Simulation summary

[GGA-PBE] hexagonal Nb₃SnS₆ (P6₃22, no. 182): E_form = -1.07 eV atom⁻¹